| crystal | space group | case | observed | functional | remark | result |
|---|---|---|---|---|---|---|
| GeSb₂Se₄ | - | 2D slab, uniaxially strained in-plane by +2%, normal to a shortest lattice vector | - | DFT (LDA) | doubtful | electron work function 4.96 eV |
| STO | P4mm | - | SrTiO3 (cubic perovskite, Pm-3m): band gap = 3.1 eV | r2SCAN+SOC | doubtful | calculated VBM–CBM gap 2.25 eV |
| LiMg2 | P-3m1 | +0.75% uniaxial strain along [11-20] | - | DFT (PBEsol) | - | D(E) averaged from about 0.2 eV below to about 0.2 eV above EF 0.436 states/eV per atom; total energy per atom referenced to zero strain 0.184 meV/atom; uniaxial stress (tension positive) 0.281 GPa |
| Ga2PAs | R3m | - | - | SevenNet-0 (machine-learned potential) | - | formation energy per atom -0.38 eV atom⁻¹ |
| RuMn₂Pd | P4/mmm | - | - | DFT (PBEsol) | - | mass per unit volume 9.824 g/cm³; average nearest-neighbour interatomic distance 2.592 Å; lattice parameter along the a axis 3.073 Å; lattice parameter c 5.681 Å; average Mn-site bond length (14 nearest neighbors) 2.767 Å |
| ordered InAs₀.₆₂₅Sb₀.₃₇₅ | Cm | - | - | vdW-DF-cx | - | atomic volume 31.3 Å³/atom |
| RuCu | P-6m2 | - | - | DFT (PBEsol) | - | formation energy per atom 0.34 eV atom⁻¹ |
| Pb2ZrTiO6 | Pmm2 | +1% biaxial strain in the (001) plane | - | SCAN | doubtful | me* 0.50 m_e |
| TiGeO₄ | Cmmm | - | - | DFT (PBE) | - | calculated VBM–CBM gap 1.25 eV |
| MnCoNi₆ | P4/mmm | uniaxial strain ε = -1.5% along [001] | - | PET-OMat-S (machine-learned potential) | - | total energy per atom referenced to zero strain 1.101 meV/atom; uniaxial stress (tension positive) -2.064 GPa |
| Li2Ag4Se3 | P-3m1 | - | - | DFT (LDA) | - | atomic volume 18.1 Å³/atom |
| WC-type tantalum monocarbide | P-6m2 | - | - | DFT (PBE) | - | D(E) averaged from about 0.2 eV below to about 0.2 eV above EF 0.846 states/eV per atom; avg. Fermi velocity vF 3.605 10⁵ m/s |
| β-palladium hydride | - | biaxially strained by +1.6% in the (001) plane | - | DFT (r2SCAN) | - | D(E) averaged from about 0.2 eV below to about 0.2 eV above EF 0.230 states/eV per atom; avg. Fermi velocity vF 7.888 10⁵ m/s; total energy per atom referenced to zero strain 1.135 meV/atom; mean in-plane stress σ∥ (positive = tensile) 1.246 GPa |
| SrMg₂N₂ | P4mm | uniaxial [100] strain of -1.5%, laterally clamped | - | DFT (PBEsol) | - | average nearest-neighbour interatomic distance 2.138 Å; min. N–1NN distance 2.020 Å; longest center-to-vertex distance in the N coordination polyhedron 2.223 Å |
| TaW₂MoP₄ | Pmm2 | uniaxial strain ε = +1% along [100] | - | DFT (PBE) | - | longest center-to-vertex distance in the W coordination polyhedron 2.502 Å; average strain perpendicular to the loading direction -0.245 % |
| ReMoS₄ | - | 2D slab | - | DFT (r2SCAN) | - | directionally averaged hole effective mass (harmonic mean) 1.030 m_e |
| ordered In₀.₂₅Ga₀.₇₅Te₀.₁₂₅Se₀.₈₇₅ | P3m1 | shear strain of +5.4% between the [1-100] and [0001] directions | - | HSE06@PBE | - | calculated VBM–CBM gap 0.98 eV |
| FeB-type TiSi | Pnma | - | - | PET-OMat-S (machine-learned potential) | - | atomic volume 14.9 Å³/atom |
| InGaCdO₄ | R3m | constrained to the InGaZnO₄ lattice | - | DFT (r2SCAN) | - | calculated min. direct gap 1.621 eV |
| Ta₃TiC₄ | Pm-3m | - | - | rSCAN | - | atomic volume 10.9 Å³/atom |
| ordered Hf₀.₅Zr₀.₅O₂ | Pc | biaxially strained by -1.5% in the (100) plane | - | PET-OMAD-S (machine-learned potential) | - | atomic volume 11.2 Å³/atom |
| NbMoN₂ | P3m1 | pressure: 8 GPa | - | MACE-MPA-0 (machine-learned potential) | - | atomic volume 12.0 Å³/atom |
| HfWN₂ | P-6m2 | - | - | LAK | doubtful: it includes the strain energy of another functional's geometry | formation energy per atom -0.70 eV atom⁻¹ |
| TaGa₃ | I4/mmm | constrained to the TaAl₃ lattice | - | PBE+SOC | - | D(E) averaged from about 0.2 eV below to about 0.2 eV above EF 0.199 states/eV per atom; avg. Fermi velocity vF 3.357 10⁵ m/s |